Relaxed structures from a DFT study of As on Al's site at the As core of the 30° Shockley partial in AlAs (F-43m)

They can include metastable forms and reference structures, such as a clean host or a free molecule. Learned potentials proposed many of the starting structures, and made any amorphous part.

The defect in the dipole's cell (Al287As289, charge -2), relaxed in r2SCAN:
576
Lattice="21.4726 -19.6914 0.9582 20.3661 19.6914 -0.876 0 0 16.0645" pbc="T T T"
As 12.516 9.409 -0.381
Al 14.852 10.224 -0.255
Al 28.782 10.277 -0.315
As 17.222 6.137 -0.212
As 24.198 6.14 -0.175
Al 19.545 6.95 -0.175
Al 26.508 6.965 -0.23
As 19.522 9.409 -0.184
As 26.48 9.422 -0.229
Al 21.843 10.23 -0.176
As 14.878 12.689 -0.225
Al 24.164 13.517 -0.163
Al 24.264 3.682 -0.123
As 21.846 12.686 -0.133
Al 17.212 13.507 -0.144
As 24.185 15.967 -0.071
As 17.27 15.966 -0.048
Al 19.603 16.804 -0.014
Al 12.952 -2.873 0.206
Al 26.912 -2.866 0.217
As 10.67 -3.702 0.335
Al 10.717 -6.143 0.402
As 31.693 -3.603 0.37
Al 31.673 -6.09 0.473
As 8.412 -6.974 0.596
Al 6.113 -2.832 0.791
Al 34.046 -2.824 0.833
As 6.077 -0.425 1.098
As 41.24 -0.425 1.116
Al 3.88 0.419 1.054
As 34.208 -0.379 1.236
Al 38.954 0.408 1.156
As 4.223 2.871 1.24
Al 6.613 3.588 1.315
As 6.666 6.082 1.38
Al 34.545 3.75 1.481
As 34.591 6.198 1.512
Al 9.005 6.901 1.546
As 32.237 3.023 1.637
Al 11.347 10.252 1.605
As 11.434 2.803 1.673
As 13.708 6.129 1.701
Al 29.961 7.029 1.657
As 29.943 9.474 1.674
As 9.399 -0.522 1.814
Al 13.746 3.662 1.773
Al 27.728 3.691 1.827
As 20.714 6.132 1.839
As 27.671 6.153 1.771
Al 16.037 6.947 1.783
Al 23.03 6.952 1.833
As 16.027 9.41 1.765
As 23.002 9.408 1.828
Al 18.355 10.227 1.822
Al 25.317 10.233 1.789
As 25.31 12.684 1.828
As 30.082 -0.432 1.917
As 18.459 2.859 1.878
As 25.427 2.861 1.889
Al 20.776 3.674 1.894
As 18.37 12.687 1.865
Al 20.695 13.513 1.886
As 16.255 -0.41 2.022
As 23.264 -0.424 2.025
Al 11.601 0.348 2.014
Al 18.569 0.403 2.01
Al 25.566 0.404 1.997
As 20.741 15.97 1.983
Al 23.065 16.814 1.964
As 18.75 -16.818 2.22
Al 21.069 -15.988 2.19
As 18.83 -6.965 2.249
Al 21.145 -6.151 2.238
As 14.105 -3.682 2.236
As 21.087 -3.694 2.161
Al 16.406 -2.865 2.163
Al 23.402 -2.88 2.171
As 21.146 -13.527 2.255
Al 16.533 -12.688 2.307
Al 23.473 -12.712 2.27
As 16.538 -10.234 2.32
As 23.498 -10.25 2.284
Al 18.852 -9.421 2.279
Al 25.83 -9.448 2.328
As 25.82 -6.983 2.291
Al 14.168 -6.135 2.31
As 28.102 -3.697 2.265
Al 30.423 -2.835 2.305
Al 32.211 0.67 2.306
Al 11.887 -9.396 2.433
As 11.856 -6.938 2.427
Al 28.146 -6.157 2.362
Al 9.524 -2.849 2.373
As 30.499 -10.3 2.464
As 32.841 -6.955 2.512
Al 7.254 -6.177 2.629
Al 35.184 -6.165 2.732
As 7.263 -3.748 2.715
As 35.238 -3.702 2.824
Al 37.593 -2.89 2.927
Al 7.487 0.363 2.96
As 2.776 -0.419 3.064
As 37.805 -0.435 3.145
Al 0.508 0.418 3.09
Al 35.508 0.369 3.231
As 7.799 2.811 3.345
As 35.662 2.852 3.449
Al 33.433 7.016 3.528
Al 10.17 3.572 3.608
As 10.182 6.066 3.591
As 12.516 9.41 3.638
Al 31.145 3.834 3.675
As 31.106 6.267 3.661
Al 12.509 6.929 3.687
Al 28.787 10.262 3.705
As 14.948 2.852 3.815
As 28.892 2.863 3.823
As 17.217 6.131 3.805
As 24.199 6.138 3.838
Al 19.542 6.948 3.841
Al 26.509 6.967 3.784
As 19.522 9.408 3.832
As 26.479 9.422 3.786
Al 14.85 10.229 3.762
Al 21.844 10.231 3.84
As 14.872 12.696 3.794
As 21.953 2.856 3.909
Al 17.272 3.671 3.869
Al 24.26 3.679 3.889
As 21.853 12.69 3.883
Al 17.207 13.509 3.876
Al 24.174 13.519 3.855
As 24.215 15.976 3.944
As 19.783 -0.419 4.011
As 26.696 -0.424 4.037
Al 15.069 0.395 4.027
Al 22.085 0.399 4.012
Al 28.997 0.384 3.96
As 17.26 15.969 3.978
Al 19.594 16.803 4.005
As 12.753 -0.426 4.105
As 22.211 -16.809 4.194
Al 17.598 -15.997 4.241
Al 24.553 -15.991 4.209
Al 17.658 -6.147 4.249
As 17.599 -3.692 4.166
As 24.584 -3.705 4.2
Al 19.905 -2.874 4.15
Al 26.903 -2.873 4.239
As 17.673 -13.532 4.3
As 24.631 -13.528 4.281
Al 19.99 -12.71 4.27
Al 26.978 -12.743 4.336
As 27.005 -10.268 4.347
As 20.009 -10.248 4.284
Al 15.375 -9.417 4.332
Al 22.331 -9.433 4.287
As 15.35 -6.965 4.3
As 22.315 -6.973 4.255
Al 24.64 -6.164 4.284
Al 12.938 -2.874 4.253
As 13.065 -10.23 4.409
Al 29.338 -9.442 4.448
As 29.349 -6.96 4.395
As 10.633 -3.656 4.439
As 31.705 -3.595 4.382
Al 10.696 -6.121 4.457
Al 31.677 -6.086 4.486
As 8.404 -6.986 4.62
Al 6.173 -2.885 4.762
Al 34.082 -2.854 4.836
Al 32.276 0.671 4.894
As 6.354 -0.431 4.999
Al 4.053 0.407 5.027
As 41.192 -0.425 5.157
Al 38.904 0.411 5.2
As 34.409 -0.445 5.272
As 4.254 2.872 5.251
Al 6.613 3.667 5.326
As 6.664 6.135 5.406
Al 34.566 3.756 5.475
As 34.596 6.203 5.515
Al 9.01 6.921 5.566
Al 11.349 10.26 5.622
As 11.399 2.782 5.693
As 32.277 3.003 5.656
As 13.7 6.114 5.72
Al 29.955 7.026 5.689
As 29.943 9.465 5.7
Al 13.736 3.642 5.793
Al 27.718 3.691 5.815
As 27.664 6.151 5.784
Al 16.032 6.94 5.799
Al 23.034 6.952 5.847
As 16.025 9.405 5.779
As 23.002 9.408 5.844
Al 18.355 10.224 5.837
Al 25.317 10.227 5.807
As 18.473 2.861 5.889
As 25.418 2.859 5.901
Al 20.786 3.677 5.909
As 20.718 6.134 5.854
As 18.374 12.685 5.877
As 25.307 12.679 5.852
Al 20.701 13.513 5.9
As 16.34 -0.423 6.001
As 23.24 -0.428 6.04
As 30.273 -0.365 5.961
Al 18.629 0.405 6.006
Al 25.534 0.401 6.022
As 20.754 15.972 5.991
Al 23.081 16.813 5.976
As 18.739 -16.816 6.239
Al 21.063 -15.988 6.21
As 14.146 -3.717 6.23
As 21.083 -3.696 6.172
Al 16.438 -2.878 6.169
Al 23.397 -2.883 6.185
Al 11.638 0.358 6.182
As 21.143 -13.526 6.274
Al 16.537 -12.686 6.318
Al 23.472 -12.709 6.288
As 16.538 -10.233 6.331
As 23.499 -10.246 6.301
Al 18.851 -9.421 6.292
Al 25.833 -9.444 6.347
As 18.828 -6.965 6.26
As 25.828 -6.976 6.308
Al 14.189 -6.168 6.316
Al 21.143 -6.152 6.252
As 28.125 -3.675 6.278
Al 30.451 -2.797 6.317
Al 11.902 -9.449 6.43
As 11.89 -7.01 6.406
Al 28.156 -6.142 6.377
As 30.502 -10.287 6.483
As 32.839 -6.95 6.53
Al 9.553 -2.989 6.581
Al 7.251 -6.194 6.656
Al 35.182 -6.161 6.757
As 7.244 -3.757 6.758
As 35.225 -3.699 6.864
Al 37.577 -2.881 6.952
As 2.868 -0.414 7.02
Al 0.574 0.415 7.061
Al 7.377 0.395 7.098
As 9.577 -0.609 7.234
As 37.747 -0.421 7.2
Al 35.453 0.436 7.316
As 7.786 2.837 7.349
As 35.657 2.896 7.476
Al 33.435 6.992 7.543
Al 10.176 3.581 7.641
As 10.181 6.072 7.608
Al 31.121 3.763 7.669
As 31.115 6.212 7.669
Al 12.511 6.932 7.704
As 12.518 9.413 7.653
Al 28.78 10.25 7.725
As 14.978 2.855 7.824
As 28.854 2.884 7.83
As 17.227 6.141 7.819
Al 26.507 6.956 7.803
As 19.525 9.413 7.848
As 26.476 9.41 7.804
Al 14.854 10.226 7.777
As 14.88 12.691 7.807
Al 29.026 0.433 7.913
As 21.96 2.857 7.928
Al 17.293 3.683 7.879
Al 24.266 3.68 7.908
As 24.197 6.136 7.856
Al 19.55 6.954 7.856
Al 21.846 10.232 7.857
As 21.85 12.69 7.901
Al 17.214 13.508 7.887
Al 24.169 13.516 7.876
As 19.795 -0.419 8.035
As 26.726 -0.416 8.025
Al 15.247 0.405 8.017
Al 22.091 0.4 8.037
As 17.274 15.968 7.982
As 24.198 15.972 7.969
Al 19.609 16.805 8.014
As 13.006 -0.468 8.067
As 22.226 -16.812 8.204
Al 24.567 -15.996 8.223
As 17.612 -3.698 8.184
As 24.587 -3.698 8.214
Al 19.915 -2.874 8.168
Al 26.909 -2.867 8.248
Al 17.603 -15.986 8.264
As 17.671 -13.522 8.319
As 24.635 -13.531 8.295
Al 19.989 -12.704 8.287
As 20.008 -10.242 8.301
Al 15.375 -9.431 8.349
Al 22.33 -9.428 8.304
As 15.357 -6.98 8.319
As 22.315 -6.968 8.27
Al 17.663 -6.153 8.266
Al 24.641 -6.16 8.299
Al 13.019 -2.929 8.259
Al 26.977 -12.737 8.371
As 13.065 -10.254 8.427
As 27.003 -10.263 8.372
As 29.345 -6.958 8.413
As 31.691 -3.6 8.402
Al 29.336 -9.438 8.467
Al 10.759 -6.303 8.464
Al 31.673 -6.087 8.505
As 10.784 -3.899 8.451
As 8.413 -7.004 8.639
Al 6.142 -2.868 8.801
Al 34.045 -2.821 8.865
As 6.242 -0.42 9.101
As 41.255 -0.424 9.138
Al 3.982 0.418 9.08
Al 38.964 0.411 9.184
As 34.202 -0.377 9.269
As 4.249 2.877 9.277
Al 6.627 3.635 9.365
As 6.669 6.113 9.434
Al 34.543 3.751 9.514
As 34.587 6.199 9.544
Al 9.01 6.921 9.586
Al 11.35 10.26 9.638
As 11.458 2.803 9.694
As 32.235 3.022 9.67
As 13.718 6.134 9.732
Al 29.959 7.013 9.692
As 29.946 9.455 9.712
Al 13.775 3.668 9.802
As 27.668 6.145 9.805
Al 16.046 6.952 9.815
As 16.031 9.415 9.797
Al 25.322 10.235 9.823
As 9.663 -0.646 9.854
As 18.48 2.866 9.906
As 25.425 2.859 9.922
Al 20.791 3.683 9.924
Al 27.727 3.685 9.86
As 20.722 6.14 9.87
Al 23.037 6.957 9.864
As 23.007 9.414 9.86
Al 18.359 10.231 9.855
As 18.372 12.691 9.897
As 25.32 12.688 9.865
Al 20.698 13.514 9.919
As 16.385 -0.423 10.046
As 30.077 -0.431 9.951
Al 11.851 0.375 10.033
Al 18.66 0.411 10.039
Al 25.565 0.401 10.03
As 20.742 15.973 10.013
Al 23.065 16.812 9.999
As 23.261 -0.424 10.059
Al 21.073 -15.989 10.222
As 21.087 -3.692 10.193
Al 16.466 -2.879 10.192
Al 23.402 -2.879 10.203
As 18.753 -16.815 10.252
As 21.145 -13.526 10.288
Al 16.53 -12.689 10.34
Al 23.472 -12.711 10.302
As 23.495 -10.249 10.317
Al 18.849 -9.42 10.311
As 18.829 -6.964 10.281
As 25.817 -6.98 10.327
Al 14.205 -6.181 10.339
Al 21.144 -6.149 10.27
As 14.182 -3.73 10.264
As 28.099 -3.694 10.299
Al 30.42 -2.834 10.338
Al 32.206 0.671 10.34
As 16.536 -10.234 10.354
Al 25.827 -9.445 10.367
Al 28.144 -6.155 10.397
Al 9.621 -3.039 10.431
As 30.501 -10.286 10.499
Al 11.915 -9.485 10.466
As 11.92 -7.058 10.462
As 32.842 -6.949 10.544
Al 7.268 -6.179 10.671
Al 35.186 -6.161 10.763
As 7.285 -3.735 10.761
As 35.239 -3.7 10.854
Al 37.593 -2.887 10.956
As 2.826 -0.418 11.068
Al 7.698 0.298 11.089
Al 0.54 0.417 11.097
As 37.805 -0.432 11.168
Al 35.508 0.372 11.26
As 7.861 2.776 11.356
As 35.66 2.855 11.483
As 10.196 6.072 11.616
Al 33.437 7.003 11.575
Al 10.217 3.58 11.652
Al 31.144 3.83 11.711
As 31.106 6.262 11.698
Al 12.52 6.937 11.717
As 12.52 9.416 11.668
Al 28.787 10.26 11.739
As 14.983 2.862 11.841
As 17.231 6.143 11.837
Al 26.51 6.967 11.817
As 26.481 9.421 11.82
Al 14.854 10.233 11.794
As 14.873 12.699 11.825
As 21.957 2.859 11.945
As 28.89 2.861 11.858
Al 17.297 3.685 11.897
Al 24.262 3.682 11.923
As 24.2 6.14 11.871
Al 19.553 6.957 11.873
As 19.528 9.415 11.864
Al 21.85 10.236 11.874
As 21.856 12.694 11.916
Al 17.207 13.511 11.907
Al 24.176 13.522 11.89
Al 15.222 0.409 12.027
Al 28.993 0.382 11.996
As 17.258 15.971 12.007
As 24.21 15.979 11.977
Al 19.591 16.805 12.035
As 12.969 -0.448 12.061
As 19.801 -0.415 12.072
As 26.691 -0.424 12.073
Al 22.098 0.403 12.057
As 22.219 -16.811 12.225
Al 24.559 -15.99 12.241
As 17.617 -3.693 12.217
As 24.58 -3.702 12.236
Al 19.919 -2.871 12.192
Al 17.597 -15.995 12.273
As 17.67 -13.529 12.335
As 24.632 -13.527 12.312
Al 19.986 -12.707 12.302
As 20.005 -10.245 12.319
Al 22.327 -9.43 12.32
As 22.312 -6.97 12.29
Al 24.637 -6.161 12.319
Al 17.667 -6.148 12.291
Al 13.013 -2.905 12.254
Al 26.9 -2.872 12.274
Al 26.979 -12.742 12.389
As 27.005 -10.266 12.388
Al 15.379 -9.424 12.374
As 15.362 -6.973 12.352
As 29.348 -6.957 12.428
As 10.761 -3.823 12.423
As 31.705 -3.593 12.414
As 13.074 -10.249 12.471
Al 29.338 -9.439 12.485
Al 10.753 -6.246 12.467
Al 31.677 -6.085 12.519
As 8.419 -6.988 12.658
Al 6.164 -2.872 12.817
Al 34.082 -2.853 12.868
Al 32.276 0.67 12.928
As 6.274 -0.393 13.002
Al 3.986 0.434 13.093
As 41.199 -0.422 13.161
Al 38.909 0.411 13.217
As 9.509 -0.577 13.341
As 34.41 -0.445 13.302
As 4.253 2.884 13.287
Al 6.641 3.599 13.342
As 6.677 6.087 13.438
Al 34.567 3.757 13.514
As 34.597 6.204 13.564
Al 9.014 6.908 13.595
As 11.452 2.795 13.709
As 32.278 3.002 13.691
As 13.714 6.129 13.747
Al 29.955 7.029 13.723
As 29.945 9.469 13.734
Al 11.349 10.256 13.653
Al 13.764 3.66 13.819
Al 27.718 3.693 13.85
As 27.665 6.153 13.818
Al 16.042 6.949 13.83
As 16.029 9.412 13.811
Al 25.326 10.244 13.839
As 18.474 2.866 13.927
As 25.418 2.861 13.936
Al 20.788 3.681 13.944
As 20.722 6.139 13.888
Al 23.038 6.959 13.88
As 23.01 9.417 13.877
Al 18.357 10.227 13.87
As 18.372 12.686 13.91
As 25.325 12.7 13.88
Al 20.696 13.512 13.933
As 30.273 -0.366 13.994
Al 11.658 0.332 13.967
As 20.74 15.969 14.022
Al 23.063 16.808 14.008
As 16.335 -0.414 14.076
As 23.238 -0.426 14.089
Al 18.626 0.41 14.064
Al 25.533 0.403 14.062
Al 21.062 -15.988 14.238
As 21.082 -3.693 14.218
Al 16.442 -2.87 14.212
Al 23.397 -2.88 14.225
As 18.739 -16.817 14.268
As 21.142 -13.525 14.303
Al 23.469 -12.707 14.317
As 23.498 -10.244 14.332
Al 18.85 -9.418 14.331
As 18.827 -6.962 14.305
As 25.827 -6.973 14.341
Al 21.142 -6.15 14.291
As 14.151 -3.701 14.284
As 28.126 -3.674 14.311
Al 9.561 -2.844 14.346
Al 16.536 -12.684 14.357
As 16.538 -10.23 14.377
Al 25.831 -9.441 14.382
Al 14.191 -6.153 14.358
Al 28.155 -6.142 14.411
Al 30.452 -2.798 14.351
As 30.502 -10.296 14.513
Al 11.904 -9.443 14.488
As 11.897 -7.005 14.481
As 32.839 -6.952 14.561
Al 7.266 -6.137 14.683
Al 35.181 -6.162 14.789
As 7.279 -3.686 14.795
As 35.225 -3.699 14.896
Al 37.577 -2.881 14.984
As 2.804 -0.421 15.054
As 7.735 0.194 15.059
Al 0.531 0.418 15.091
As 37.755 -0.422 15.225
Al 35.459 0.433 15.345
As 7.828 2.778 15.363
As 35.66 2.891 15.51
As 10.184 6.055 15.632
Al 33.432 7.009 15.589
Al 10.21 3.556 15.664
Al 31.123 3.768 15.702
As 31.116 6.217 15.704
Al 12.511 6.928 15.732
Al 29.029 0.436 15.946
As 14.96 2.858 15.861
As 28.857 2.886 15.863
Al 17.278 3.676 15.914
Al 15.098 0.399 16.036
As 21.955 2.858 15.964
As 12.804 -0.425 16.065
As 19.771 -0.416 16.095
As 26.73 -0.414 16.06
Al 22.075 0.401 16.083
As 22.217 -16.81 16.234
As 17.595 -3.687 16.237
As 24.59 -3.697 16.249
Al 19.902 -2.872 16.211
Al 17.604 -15.988 16.296
Al 24.558 -15.987 16.256
As 24.632 -13.525 16.323
Al 19.99 -12.705 16.319
As 20.011 -10.244 16.334
Al 22.332 -9.429 16.336
As 22.318 -6.969 16.305
Al 24.643 -6.158 16.333
Al 17.655 -6.144 16.309
As 17.674 -13.525 16.353
Al 26.982 -12.752 16.391
As 27.006 -10.275 16.398
Al 15.37 -9.414 16.391
As 15.345 -6.96 16.37
As 29.346 -6.964 16.444
As 13.059 -10.231 16.489
Al 29.337 -9.445 16.498
